Calculated properties

According to r²SCAN, N transport along the Σ5 (001) twist grain boundary in fcc Rh (remark: this method missed its lab check) has an E_seg relative to the most stable bulk Rh site (negative = bound) of -1.03 eV.